Mg3CrN4 (space group C2/m) was studied in HSE, where its mean distance from Cr to its 4 nearest neighbours equals 1.728 Å.